Relaxed structures from a DFT study of one Nb atom on free-standing monolayer 1H-WSe2 with O in place of one Se of the upper face

They can include metastable forms and reference structures, such as a clean host or a free molecule. Learned potentials proposed many of the starting structures, and made any amorphous part.

A slab (NbOSe53W27, net moment 1 μB), relaxed in r2SCAN+rVV10:
82
Lattice="14.8463 8.5715 0 -14.8463 8.5715 0 0 0 17" pbc="T T F"
Se 0.005 0.099 6.325
Se -1.681 2.874 6.543
Se 1.681 2.91 6.509
Se -11.52 8.582 6.518
Se 4.969 2.883 6.577
Se -6.609 5.703 6.614
Se -3.311 5.71 6.604
Se 0 5.749 6.572
Se 6.613 5.74 6.63
Se 3.314 5.753 6.595
Se -8.243 8.574 6.595
Se -4.96 8.567 6.609
Se -1.648 8.582 6.615
Se 1.653 8.601 6.629
Se 4.95 8.601 6.643
Se 8.256 8.584 6.648
Se -6.586 11.447 6.625
Se 6.586 11.43 6.642
Se 9.886 11.41 6.625
Se 1.643 14.256 6.562
Se 4.947 14.28 6.598
Se 9.931 5.738 6.692
Se 11.555 8.522 6.657
Se -3.301 11.441 6.652
Se -0.025 11.438 6.659
Se 3.262 11.45 6.658
Se -1.636 14.287 6.725
W 1.62 0.968 8.103
W 0.067 15.484 8.104
W -1.547 0.962 8.16
W 0.003 3.812 8.196
W 3.301 3.822 8.23
W -11.572 6.691 8.222
W -9.916 9.542 8.23
W -6.6 3.81 8.293
W -3.293 3.796 8.264
W 6.593 3.819 8.277
W -8.264 6.672 8.269
W -4.96 6.658 8.274
W -1.652 6.66 8.261
W 1.648 6.671 8.264
W 4.947 6.681 8.289
W 8.242 6.685 8.315
W -6.611 9.526 8.275
W -3.314 9.5 8.281
W -0.005 9.521 8.304
W 3.292 9.54 8.312
W 6.603 9.534 8.314
W 9.922 9.519 8.294
W -4.961 12.38 8.324
W 1.599 12.413 8.319
W 4.934 12.405 8.297
W -1.658 12.336 8.361
W -3.274 15.211 8.406
O 0.069 0.132 9.199
Se 1.626 2.811 9.844
Se -1.589 2.82 9.882
Se 4.923 2.858 9.913
Se -6.614 5.722 9.945
Se -3.296 5.698 9.93
Se 0.001 5.684 9.905
Se 3.286 5.701 9.928
Se -9.942 5.758 9.93
Se -1.66 8.544 9.948
Se -11.629 8.611 9.854
Se -8.287 8.585 9.922
Se -4.973 8.552 9.942
Se 1.548 14.442 9.923
Se -4.927 2.854 9.952
Se 6.58 5.715 9.96
Se 9.844 5.713 10.005
Se 1.646 8.555 9.959
Se 4.946 8.579 9.972
Se 8.275 8.591 9.981
Se 11.756 8.585 10.034
Se -3.347 11.347 9.979
Se -6.629 11.418 9.959
Se 0.006 11.407 10.002
Se 3.278 11.468 9.97
Se 6.59 11.451 9.966
Se -1.97 13.982 10.334
Nb -0.639 15.987 10.675

A slab (NbOSe53W27, net moment 1 μB), relaxed in r2SCAN+rVV10:
82
Lattice="14.8463 8.5715 0 -14.8463 8.5715 0 0 0 17" pbc="T T F"
Se -0.021 0.092 6.325
Se -1.696 2.903 6.509
Se 1.667 2.867 6.543
Se 11.505 8.575 6.518
Se -6.627 5.733 6.63
Se -3.329 5.745 6.595
Se -0.015 5.741 6.572
Se 3.297 5.703 6.604
Se 6.594 5.695 6.614
Se -8.271 8.576 6.647
Se -4.964 8.594 6.643
Se -1.668 8.593 6.629
Se 1.633 8.575 6.616
Se 4.945 8.56 6.609
Se 8.228 8.567 6.595
Se -9.9 11.403 6.624
Se -6.601 11.422 6.641
Se 6.571 11.44 6.626
Se 9.862 11.447 6.577
Se -1.657 14.249 6.562
Se -4.961 14.273 6.598
Se -11.57 8.515 6.656
Se -3.277 11.443 6.659
Se 0.01 11.43 6.658
Se 3.286 11.433 6.652
Se 1.622 14.28 6.726
Se 4.901 14.302 6.691
W -1.635 0.961 8.103
W -0.081 15.478 8.104
W 1.532 0.955 8.16
W -3.316 3.815 8.23
W -0.018 3.804 8.196
W 11.558 6.684 8.223
W 9.901 9.535 8.23
W 3.279 3.788 8.264
W 6.585 3.803 8.293
W -8.257 6.678 8.315
W -4.962 6.674 8.289
W -1.663 6.664 8.264
W 1.637 6.653 8.262
W 4.945 6.65 8.274
W 8.25 6.665 8.269
W -9.937 9.512 8.293
W -6.618 9.527 8.314
W -3.307 9.532 8.312
W -0.01 9.514 8.304
W 3.3 9.493 8.281
W 6.596 9.519 8.275
W -4.948 12.397 8.296
W -1.612 12.406 8.319
W 4.945 12.373 8.324
W 8.238 12.383 8.277
W 1.644 12.327 8.361
W 3.26 15.204 8.405
O -0.084 0.126 9.2
Se -1.641 2.804 9.844
Se 1.575 2.812 9.882
Se -4.938 2.851 9.913
Se -3.301 5.694 9.928
Se -0.015 5.676 9.906
Se 3.281 5.69 9.93
Se 6.6 5.715 9.945
Se 9.928 5.751 9.93
Se 1.645 8.536 9.948
Se 4.958 8.545 9.942
Se 8.273 8.577 9.922
Se 11.614 8.603 9.854
Se -1.562 14.435 9.923
Se 4.912 2.846 9.952
Se -9.859 5.706 10.005
Se -6.595 5.708 9.96
Se -1.66 8.547 9.96
Se -11.771 8.578 10.033
Se -8.29 8.584 9.98
Se -4.96 8.571 9.972
Se 3.332 11.34 9.979
Se -6.604 11.443 9.966
Se -0.02 11.4 10.003
Se 6.614 11.41 9.959
Se -3.292 11.461 9.969
Se 1.955 13.976 10.332
Nb 0.625 15.981 10.675

A slab (NbOSe53W27, net moment 3 μB), relaxed in r2SCAN+rVV10:
82
Lattice="14.8463 8.5715 0 -14.8463 8.5715 0 0 0 17" pbc="T T F"
Se -0.001 17.117 5.931
Se -11.562 8.57 6.132
Se 11.56 8.57 6.132
Se -4.954 14.262 6.14
Se -1.638 14.254 6.112
Se 1.636 14.254 6.112
Se 4.952 14.262 6.14
Se -1.626 2.841 6.223
Se 1.624 2.841 6.224
Se -6.597 5.696 6.174
Se -3.3 5.688 6.185
Se -0.001 5.663 6.245
Se 3.298 5.688 6.185
Se 6.594 5.696 6.174
Se -4.953 8.545 6.178
Se -1.653 8.538 6.183
Se 1.651 8.538 6.183
Se 4.951 8.545 6.179
Se -8.261 8.557 6.167
Se 8.259 8.557 6.167
Se -9.904 11.415 6.171
Se -6.602 11.404 6.165
Se -3.297 11.404 6.157
Se -0.001 11.389 6.154
Se 3.295 11.404 6.157
Se 6.599 11.404 6.165
Se 9.902 11.415 6.171
W -0.001 15.313 7.721
W -3.316 3.788 7.85
W 3.314 3.788 7.85
W -8.264 6.647 7.825
W -4.951 6.642 7.85
W 4.949 6.642 7.85
W 8.262 6.647 7.825
W -13.307 9.403 7.753
W 13.304 9.403 7.753
W -9.923 9.506 7.828
W -6.608 9.503 7.836
W -3.303 9.513 7.837
W -0.001 9.503 7.843
W 3.301 9.513 7.837
W 6.606 9.503 7.836
W 9.921 9.506 7.828
W -8.244 12.358 7.835
W -4.943 12.366 7.819
W -1.638 12.372 7.809
W 1.636 12.372 7.809
W 4.941 12.366 7.819
W 8.242 12.358 7.835
W -3.284 15.218 7.782
W 3.281 15.218 7.782
W -0.002 3.775 7.931
W -1.676 6.647 7.862
W 1.674 6.647 7.862
O -0.001 17.076 8.784
Se -1.598 14.33 9.438
Se 1.595 14.33 9.438
Se -1.717 2.677 9.543
Se 1.714 2.678 9.542
Se -6.618 5.695 9.5
Se -3.311 5.68 9.532
Se 3.309 5.68 9.532
Se 6.616 5.695 9.5
Se -11.627 8.525 9.457
Se -8.274 8.549 9.494
Se 8.272 8.549 9.494
Se 11.624 8.525 9.457
Se -4.957 8.558 9.504
Se -1.663 8.574 9.513
Se 1.661 8.574 9.513
Se 4.955 8.558 9.504
Se -9.885 11.396 9.507
Se -6.588 11.413 9.495
Se -3.287 11.435 9.488
Se -0.001 11.43 9.487
Se 3.285 11.435 9.488
Se 6.586 11.413 9.495
Se 9.883 11.396 9.506
Se -4.918 14.276 9.475
Se 4.915 14.276 9.475
Se -0.001 5.807 9.596
Nb -0.003 3.753 11.069

A slab (NbOSe53W27, net moment 3 μB), relaxed in r2SCAN+rVV10:
82
Lattice="14.8463 8.5715 0 -14.8463 8.5715 0 0 0 17" pbc="T T F"
Nb -1.734 1.002 5.963
Se -14.716 8.495 7.296
Se -1.662 2.985 7.545
Se 11.431 8.518 7.545
Se 1.683 2.854 7.611
Se -11.522 8.585 7.634
Se -1.631 14.258 7.611
Se 1.65 14.257 7.635
Se -4.979 2.874 7.651
Se -9.892 5.711 7.676
Se -6.607 5.725 7.7
Se -3.317 5.737 7.68
Se 0.012 5.747 7.659
Se 3.305 5.718 7.691
Se 6.592 5.715 7.699
Se -8.247 8.575 7.698
Se -4.955 8.577 7.709
Se -1.654 8.576 7.699
Se 1.654 8.577 7.703
Se 4.94 8.573 7.709
Se 8.219 8.575 7.68
Se -9.882 11.434 7.683
Se -6.602 11.421 7.703
Se -3.3 11.421 7.692
Se 0.003 11.412 7.683
Se 3.296 11.425 7.698
Se 6.584 11.43 7.7
Se -4.972 14.258 7.659
W -1.544 0.891 9.096
W 1.559 0.902 9.21
W -0.003 15.341 9.21
W -3.321 3.798 9.314
W 0.027 3.798 9.276
W 3.293 3.788 9.332
W -11.569 6.679 9.303
W -1.648 6.655 9.345
W 8.259 6.671 9.345
W -9.915 9.53 9.344
W 9.896 9.548 9.314
W -1.635 12.396 9.332
W 1.635 12.392 9.344
W -3.276 15.219 9.276
W -6.603 3.812 9.354
W 6.598 3.81 9.365
W -8.264 6.672 9.361
W -4.952 6.668 9.367
W 1.648 6.661 9.355
W 4.945 6.663 9.369
W -6.607 9.524 9.374
W -3.299 9.528 9.369
W -0.001 9.523 9.365
W 3.294 9.53 9.374
W 6.595 9.525 9.367
W -4.946 12.384 9.355
W 4.936 12.392 9.361
O -0.022 0.012 10.181
Se -1.606 2.728 10.863
Se 1.602 2.763 10.943
Se 11.68 8.597 10.863
Se -1.593 14.373 10.944
Se -4.933 2.848 11.002
Se 4.928 2.851 11.016
Se -9.942 5.739 11.009
Se -6.609 5.714 11.027
Se -3.288 5.678 11.009
Se -0.002 5.662 10.993
Se 3.286 5.683 11.018
Se 6.612 5.721 11.025
Se 9.941 5.741 10.993
Se -11.658 8.586 10.953
Se -8.281 8.576 11.028
Se -4.949 8.572 11.037
Se -1.649 8.556 11.025
Se 1.644 8.562 11.032
Se 4.948 8.571 11.037
Se 8.284 8.579 11.009
Se -6.594 11.438 11.032
Se -0.006 11.449 11.016
Se 6.593 11.438 11.027
Se -3.28 11.455 11.018
Se 3.278 11.454 11.028
Se 1.581 14.373 10.953

A slab (NbOSe53W27, net moment 1 μB), relaxed in r2SCAN+rVV10:
82
Lattice="14.8463 8.5715 0 -14.8463 8.5715 0 0 0 17" pbc="T T F"
Nb 1.53 0.914 6.08
Se 14.417 8.342 6.918
Se -1.702 2.875 7.446
Se 1.665 3.018 7.434
Se -11.426 8.542 7.432
Se 1.618 14.263 7.446
Se 4.968 2.892 7.54
Se 9.857 5.714 7.545
Se -0.029 5.766 7.533
Se 11.448 8.599 7.482
Se -0.024 11.414 7.55
Se 9.854 11.45 7.549
Se -1.696 14.219 7.483
Se 4.957 14.271 7.532
Se -6.613 5.729 7.573
Se -3.327 5.736 7.558
Se 6.585 5.738 7.585
Se 3.307 5.76 7.566
Se -8.227 8.592 7.565
Se -4.96 8.584 7.59
Se -1.675 8.591 7.577
Se 1.635 8.588 7.574
Se 4.935 8.592 7.59
Se 8.213 8.585 7.572
Se -6.606 11.441 7.584
Se -3.326 11.426 7.573
Se 3.283 11.429 7.559
Se 6.582 11.432 7.576
W 1.634 0.971 8.99
W 13.249 9.488 9.013
W -0.024 15.331 9.014
W -0.05 3.805 9.137
W 3.246 15.231 9.136
W -6.619 3.824 9.237
W -3.31 3.8 9.186
W 3.307 3.822 9.198
W 6.586 3.826 9.24
W -8.275 6.684 9.222
W -4.965 6.673 9.245
W -1.67 6.675 9.225
W 1.631 6.671 9.224
W 8.242 6.685 9.239
W 11.543 6.687 9.152
W -0.018 9.533 9.238
W 3.277 9.543 9.246
W 9.881 9.545 9.212
W -9.907 9.56 9.197
W -4.957 12.402 9.24
W -1.66 12.39 9.213
W 1.615 12.411 9.187
W 4.925 12.394 9.225
W 4.936 6.688 9.253
W -6.608 9.538 9.253
W -3.314 9.539 9.254
W 6.585 9.54 9.254
O 0.051 0.051 9.878
Se -1.619 2.749 10.782
Se 1.584 2.778 10.767
Se -11.672 8.589 10.765
Se 11.653 8.601 10.788
Se -1.593 14.397 10.789
Se 1.551 14.4 10.783
Se -4.941 2.868 10.882
Se 4.917 2.862 10.89
Se -6.631 5.731 10.902
Se -3.301 5.685 10.886
Se -0.023 5.667 10.858
Se 3.27 5.702 10.894
Se 6.594 5.73 10.912
Se 9.932 5.758 10.878
Se -8.296 8.588 10.892
Se -4.962 8.577 10.919
Se -1.661 8.571 10.908
Se 1.627 8.571 10.903
Se 4.928 8.594 10.92
Se 8.262 8.591 10.907
Se -6.608 11.452 10.912
Se -3.297 11.466 10.908
Se -0.008 11.465 10.883
Se 3.253 11.477 10.886
Se 6.573 11.455 10.908
Se 4.874 14.326 10.857

A slab (NbOSe53W27, net moment 3 μB), relaxed in r2SCAN+rVV10:
82
Lattice="14.8463 8.5715 0 -14.8463 8.5715 0 0 0 17" pbc="T T F"
Se 14.812 8.552 5.949
Se -1.654 2.912 6.003
Se 11.517 8.559 6.039
Se -1.676 14.267 6.039
Se 1.694 14.256 6.003
Se 1.636 2.811 6.07
Se 4.934 2.849 6.092
Se -9.889 5.711 6.069
Se -6.603 5.716 6.085
Se -3.311 5.724 6.078
Se 0 5.724 6.069
Se 3.291 5.696 6.09
Se 6.591 5.708 6.1
Se 9.887 5.709 6.088
Se -11.595 8.584 6.07
Se -8.268 8.574 6.09
Se -4.962 8.576 6.095
Se -1.659 8.575 6.084
Se 1.648 8.568 6.085
Se 4.945 8.559 6.095
Se 8.246 8.574 6.095
Se -6.608 11.426 6.1
Se -3.299 11.427 6.095
Se -0.01 11.422 6.073
Se 3.302 11.415 6.078
Se 6.596 11.419 6.084
Se 9.886 11.425 6.072
W -1.633 0.98 7.622
W 0.032 15.24 7.622
W 1.513 0.874 7.715
W -3.298 3.801 7.725
W -0.014 3.798 7.711
W 3.271 3.781 7.748
W -8.258 6.666 7.748
W -1.652 6.665 7.742
W 1.643 6.66 7.748
W 11.555 6.672 7.724
W -9.937 9.515 7.748
W -0.004 9.523 7.748
W 9.912 9.536 7.742
W -1.633 12.389 7.742
W 1.642 12.387 7.725
W 4.946 12.38 7.742
W 8.244 12.379 7.748
W 3.282 15.233 7.711
W 6.583 3.802 7.763
W -4.955 6.666 7.753
W 4.936 6.654 7.762
W 8.249 6.667 7.761
W -6.616 9.52 7.762
W -3.305 9.523 7.759
W 3.295 9.52 7.753
W 6.594 9.521 7.759
W -4.949 12.383 7.761
Se -1.623 2.824 9.371
Se 1.585 2.774 9.383
Se 4.916 2.839 9.42
Se -4.942 2.866 9.407
Se -6.608 5.713 9.415
Se -3.296 5.699 9.405
Se -0.006 5.691 9.398
Se 3.276 5.686 9.418
Se 6.591 5.709 9.426
Se 9.91 5.722 9.413
Se -11.652 8.558 9.383
Se -8.285 8.566 9.418
Se -4.959 8.568 9.423
Se -1.651 8.564 9.416
Se 1.643 8.565 9.415
Se 4.94 8.565 9.423
Se 8.259 8.579 9.416
Se 11.603 8.569 9.42
Se -6.607 11.426 9.426
Se -3.288 11.436 9.416
Se 0.01 11.431 9.407
Se 3.287 11.441 9.405
Se 6.591 11.432 9.416
Se -1.625 14.337 9.42
Se 1.634 14.327 9.371
Se 4.925 14.293 9.398
Nb 14.289 8.25 9.784
O 0.448 0.259 11.051

A slab (NbOSe53W27, net moment 3 μB), relaxed in r2SCAN+rVV10:
82
Lattice="14.8463 8.5715 0 -14.8463 8.5715 0 0 0 17" pbc="T T F"
Se 0.226 16.995 6.613
Se 1.933 14.105 6.71
Se -3.281 5.979 6.833
Se 1.633 2.798 6.901
Se -1.658 3.05 6.896
Se -9.735 5.648 6.892
Se 9.736 5.626 6.864
Se -6.51 5.703 6.941
Se -0.006 5.789 6.937
Se 8.06 8.444 6.863
Se -11.435 8.52 6.869
Se -8.199 8.548 6.919
Se 11.328 8.47 6.88
Se 1.65 8.583 6.933
Se -4.936 8.66 6.949
Se -1.62 8.69 6.939
Se -9.923 11.39 6.936
Se -6.634 11.409 6.949
Se 3.391 11.354 6.922
Se 6.673 11.374 6.944
Se -3.283 11.502 6.941
Se 0.033 11.474 6.915
Se -1.595 14.4 6.946
Se -4.841 2.82 7.019
Se 6.503 5.643 6.954
Se 3.252 5.67 6.955
Se 4.904 8.511 6.954
W 0.503 15.109 8.416
Nb 13.38 8.11 8.485
W -13.164 9.393 8.481
W 3.428 15.138 8.515
W -2.968 1.772 8.589
W 3.25 3.735 8.599
W -6.549 3.802 8.611
W 0.046 3.86 8.58
W -3.205 4.282 8.603
W 11.256 6.521 8.591
W 4.889 6.611 8.628
W 8.143 6.591 8.625
W -8.161 6.651 8.591
W 1.632 6.693 8.612
W -4.907 6.758 8.614
W -1.656 6.802 8.609
W 9.56 9.279 8.617
W -9.861 9.472 8.581
W -6.608 9.53 8.615
W 3.296 9.492 8.613
W 6.556 9.459 8.623
W -3.277 9.614 8.613
W 0.041 9.595 8.602
W -8.297 12.329 8.62
W 5.03 12.336 8.588
W -4.991 12.38 8.614
W 1.753 12.37 8.557
W -1.598 12.453 8.578
O 0.319 16.887 9.511
Se -1.516 14.488 10.114
Se 1.583 2.687 10.212
Se -4.833 2.82 10.197
Se -9.803 5.679 10.238
Se -11.539 8.491 10.192
Se 0.048 11.517 10.245
Se -1.638 3.023 10.275
Se 3.234 5.645 10.276
Se 6.505 5.635 10.3
Se -6.532 5.71 10.272
Se -0.007 5.761 10.264
Se -8.236 8.54 10.276
Se 4.894 8.523 10.293
Se 11.407 8.473 10.291
Se 1.642 8.59 10.287
Se -4.935 8.66 10.283
Se -1.611 8.694 10.28
Se -9.948 11.357 10.267
Se -6.631 11.406 10.288
Se 3.359 11.406 10.256
Se 6.652 11.399 10.273
Se -3.253 11.524 10.264
Se 1.843 14.234 10.285
Se -3.276 5.968 10.387
Se 8.072 8.449 10.387
Se -5.077 14.207 10.361

A slab (NbOSe53W27, net moment 3 μB), relaxed in r2SCAN+rVV10:
82
Lattice="14.8463 8.5715 0 -14.8463 8.5715 0 0 0 17" pbc="T T F"
Se -14.267 8.901 5.634
Nb 14.209 8.205 7.488
Se -1.625 2.807 8.007
Se 1.605 2.778 7.996
Se 4.923 2.843 8.011
Se -4.947 2.864 8.012
Se -6.607 5.715 8.02
Se -3.296 5.691 8.022
Se -0.004 5.697 8.013
Se 3.28 5.683 8.016
Se 6.589 5.71 8.015
Se 9.898 5.715 8.001
Se -11.639 8.573 7.996
Se -8.285 8.572 8.016
Se -4.959 8.567 8.019
Se -1.653 8.564 8.018
Se 1.645 8.565 8.02
Se 4.94 8.566 8.019
Se 8.26 8.58 8.017
Se 11.591 8.57 7.96
Se -6.608 11.424 8.015
Se -3.287 11.436 8.017
Se 0.006 11.427 8.012
Se 3.281 11.444 8.022
Se 6.59 11.43 8.018
Se -1.629 14.327 7.958
Se 1.618 14.333 8.007
Se 4.931 14.292 8.012
W 1.423 0.823 9.589
W -1.518 0.904 9.689
W -3.288 3.773 9.684
W -0.01 3.776 9.67
W 3.265 3.764 9.676
W 6.583 3.801 9.677
W -8.267 6.667 9.68
W -4.95 6.659 9.682
W -1.649 6.654 9.683
W 1.64 6.651 9.68
W 4.933 6.652 9.679
W 8.256 6.667 9.671
W 11.563 6.676 9.664
W -9.954 9.518 9.676
W -6.619 9.518 9.679
W -3.302 9.526 9.679
W -0.005 9.526 9.682
W 3.291 9.527 9.682
W 6.598 9.521 9.679
W 9.934 9.536 9.675
W -4.945 12.389 9.671
W -1.621 12.408 9.674
W 1.624 12.41 9.684
W 4.938 12.389 9.683
W 8.247 12.377 9.682
W 3.265 15.248 9.669
W 0.023 15.377 9.687
O 14.814 8.554 10.767
Se 1.592 2.729 11.306
Se 4.92 2.841 11.34
Se -9.922 5.728 11.341
Se -6.608 5.714 11.345
Se -3.297 5.693 11.343
Se -0.001 5.687 11.341
Se 3.279 5.677 11.341
Se 6.596 5.711 11.337
Se 9.914 5.724 11.331
Se -11.687 8.587 11.306
Se -8.291 8.574 11.341
Se -4.959 8.572 11.342
Se -1.655 8.567 11.345
Se 1.644 8.564 11.345
Se 4.943 8.564 11.342
Se 8.273 8.578 11.333
Se 11.613 8.56 11.34
Se -6.603 11.429 11.337
Se -3.281 11.448 11.333
Se -0.01 11.442 11.348
Se 3.281 11.442 11.343
Se 6.591 11.427 11.345
Se 9.904 11.415 11.348
Se -1.626 14.349 11.34
Se -1.614 2.824 11.366
Se 1.638 14.334 11.366

A slab (NbOSe53W27, net moment 1 μB), relaxed in r2SCAN+rVV10:
82
Lattice="14.8463 8.5715 0 -14.8463 8.5715 0 0 0 17" pbc="T T F"
Se 0.004 0.166 6.372
Se -1.69 2.889 6.639
Se 1.693 2.951 6.575
Se -11.514 8.573 6.605
Se 4.976 2.879 6.666
Se -6.614 5.682 6.725
Se -3.318 5.704 6.707
Se 6.623 5.739 6.732
Se 0.002 5.759 6.665
Se 3.327 5.767 6.687
Se -4.968 8.547 6.709
Se -8.245 8.558 6.693
Se -1.652 8.572 6.721
Se 1.658 8.6 6.733
Se -6.586 11.431 6.727
Se 9.886 11.389 6.749
Se 1.647 14.225 6.656
Se 4.94 14.268 6.708
Se 11.571 8.505 6.779
Se 4.962 8.604 6.754
Se 8.282 8.583 6.78
Se -3.307 11.418 6.758
Se -0.036 11.417 6.774
Se 3.26 11.442 6.772
Se 6.584 11.421 6.76
Se -4.913 14.289 6.791
Se -1.59 14.276 6.905
W 1.623 1.018 8.163
W 0.162 15.584 8.16
W -1.521 0.983 8.251
W 0.011 3.821 8.282
W 3.309 3.834 8.313
W -9.918 9.537 8.319
W 3.258 15.248 8.326
W -3.297 3.797 8.373
W 6.594 3.811 8.372
W -4.965 6.644 8.38
W -8.269 6.663 8.375
W -1.654 6.652 8.362
W 1.656 6.67 8.36
W 4.956 6.681 8.392
W 8.255 6.667 8.426
W -6.616 9.508 8.375
W -3.33 9.479 8.386
W -0.004 9.503 8.414
W 3.296 9.532 8.423
W 6.61 9.529 8.434
W 9.952 9.513 8.438
W -4.962 12.362 8.431
W 1.582 12.386 8.431
W 4.928 12.398 8.414
W 8.243 12.368 8.413
W -1.674 12.271 8.492
W -3.296 15.181 8.511
O 0.105 0.231 9.297
Se 1.64 2.829 9.927
Se -11.646 8.622 9.93
Se -1.579 2.829 9.977
Se 4.919 2.854 10.001
Se -3.295 5.696 10.037
Se 0.007 5.681 10
Se 3.293 5.698 10.023
Se -9.952 5.76 10.037
Se -4.986 8.533 10.048
Se -8.3 8.578 10.02
Se -4.921 2.86 10.074
Se -6.622 5.716 10.055
Se 6.582 5.702 10.062
Se 9.84 5.687 10.12
Se -1.668 8.527 10.052
Se 1.65 8.54 10.066
Se 4.949 8.57 10.083
Se 8.28 8.574 10.097
Se 11.742 8.569 10.104
Se -3.374 11.304 10.098
Se -6.639 11.401 10.057
Se 0.003 11.373 10.123
Se 6.584 11.444 10.087
Se 3.272 11.456 10.083
Se 1.543 14.411 10.065
Se -1.989 13.931 10.443
Nb -0.605 15.928 10.628

A slab (NbOSe53W27, net moment 3 μB), relaxed in r2SCAN+rVV10:
82
Lattice="14.8463 8.5715 0 -14.8463 8.5715 0 0 0 17" pbc="T T F"
Se -0.04 0.42 6.257
Se 1.836 14.012 6.507
Se 1.688 3.126 6.559
Se 4.952 2.866 6.723
Se -1.721 2.979 6.673
Se -0.025 5.83 6.743
Se -11.598 8.527 6.657
Se 5.067 14.179 6.7
Se -6.576 5.652 6.817
Se -3.327 5.721 6.807
Se 6.603 5.72 6.831
Se 3.323 5.814 6.764
Se -8.261 8.525 6.756
Se -4.977 8.55 6.811
Se -1.682 8.601 6.828
Se 1.638 8.626 6.831
Se 4.985 8.586 6.846
Se -6.606 11.404 6.832
Se 3.337 11.355 6.823
Se 8.303 8.542 6.897
Se 9.906 11.345 6.856
Se -0.092 11.441 6.901
Se 6.64 11.367 6.853
Se -3.306 11.457 6.936
Se -4.96 14.23 6.885
Se 11.587 8.428 6.954
Se -1.473 14.413 7.321
W 0.875 15.869 7.767
W 1.58 1.252 8.156
W -1.496 1.114 8.322
W 0.001 3.885 8.339
W 3.395 15.072 8.312
W 3.29 3.866 8.37
W -8.262 6.62 8.443
W 1.643 6.696 8.445
W -9.959 9.503 8.355
W -3.289 3.802 8.466
W 6.552 3.781 8.456
W -4.968 6.645 8.482
W 8.226 6.624 8.546
W -1.67 6.681 8.463
W 4.944 6.679 8.486
W -6.654 9.474 8.464
W -3.356 9.474 8.509
W -0.031 9.517 8.522
W 3.319 9.513 8.515
W 6.627 9.492 8.542
W 1.652 12.297 8.458
W 8.273 12.34 8.513
W 4.974 12.364 8.478
W 9.963 9.478 8.553
W -5.027 12.345 8.572
W -1.699 12.321 8.698
W -3.473 15.052 8.723
O 0.132 0.34 9.308
Nb -0.885 15.696 9.543
Se -11.737 8.565 9.86
Se 1.5 14.378 9.928
Se 1.632 2.912 10.02
Se -1.562 2.885 10.082
Se -6.619 5.698 10.145
Se -3.301 5.699 10.137
Se -0.003 5.714 10.086
Se 3.276 5.707 10.105
Se -8.365 8.546 10.079
Se -9.983 11.377 10.054
Se 4.928 14.28 10.136
Se -4.896 2.835 10.179
Se 6.526 5.662 10.16
Se -5.026 8.522 10.157
Se -1.683 8.537 10.169
Se 1.644 8.549 10.159
Se 8.286 8.543 10.213
Se 4.954 8.552 10.19
Se 11.798 8.554 10.199
Se -6.714 11.348 10.161
Se -3.423 11.278 10.234
Se 0.046 11.382 10.224
Se 3.31 11.436 10.162
Se 6.607 11.417 10.178
Se 9.689 5.61 10.324
Se -2.078 13.891 10.743

A slab (NbOSe53W27, net moment 3 μB), relaxed in r2SCAN+rVV10:
82
Lattice="14.8463 8.5715 0 -14.8463 8.5715 0 0 0 17" pbc="T T F"
Se 1.57 13.597 6.144
Se 14.801 8.581 7.088
Se -1.711 2.899 7.288
Se 1.627 2.884 7.295
Se -9.75 5.733 7.331
Se -0.027 5.734 7.324
Se -11.623 8.575 7.285
Se -1.7 8.575 7.343
Se 1.633 8.572 7.321
Se 4.95 8.553 7.343
Se -0.149 11.382 7.268
Se 3.395 11.395 7.273
Se -6.552 5.721 7.383
Se -3.316 5.735 7.357
Se 3.278 5.697 7.35
Se 6.554 5.705 7.376
Se 9.81 5.713 7.379
Se -8.244 8.561 7.415
Se -4.983 8.583 7.385
Se 8.229 8.564 7.375
Se 11.477 8.572 7.371
Se -9.916 11.393 7.386
Se -6.638 11.429 7.398
Se -3.379 11.442 7.371
Se 6.633 11.424 7.367
Se 9.876 11.434 7.367
Se -1.776 14.334 7.416
W 1.61 15.232 7.8
W 1.618 12.379 8.751
W -1.65 1.018 8.942
W 1.479 0.994 8.921
W -6.582 3.821 9.049
W -3.313 3.825 9.017
W -0.037 3.808 8.97
W 3.251 3.782 9.015
W -1.66 6.678 9.011
W 1.625 6.669 8.995
W 4.906 6.664 9.027
W -3.333 9.532 9.032
W -0.029 9.535 8.979
W 3.296 9.533 8.978
W 6.584 9.51 9.026
W 9.871 9.541 9.041
W -1.703 12.37 9.009
W 4.981 12.414 8.999
W 6.556 3.813 9.054
W -8.159 6.645 9.089
W -11.1 6.747 9.141
W -4.93 6.676 9.054
W 8.183 6.665 9.054
W 11.4 6.666 9.075
W -9.936 9.495 9.066
W -6.618 9.532 9.071
W -5.005 12.399 9.065
Nb -0.453 15.584 9.242
O -0.119 0.257 10.046
Se 1.653 14.422 10.231
Se 1.632 8.597 10.643
Se 0.048 11.497 10.567
Se 3.216 11.508 10.551
Se -1.656 2.848 10.665
Se 1.566 2.817 10.656
Se 4.899 2.842 10.703
Se -4.943 2.866 10.708
Se -6.522 5.701 10.75
Se -3.273 5.718 10.7
Se -0.013 5.706 10.658
Se 3.246 5.699 10.677
Se 6.527 5.721 10.717
Se -11.679 8.645 10.703
Se -8.263 8.579 10.74
Se -4.949 8.584 10.723
Se -1.646 8.592 10.674
Se 4.902 8.589 10.68
Se 8.221 8.583 10.712
Se 11.576 8.621 10.68
Se -6.644 11.439 10.733
Se -3.326 11.423 10.7
Se 6.586 11.411 10.68
Se 9.789 5.718 10.753
Se -1.835 14.215 10.838
Se 5.106 14.189 10.856
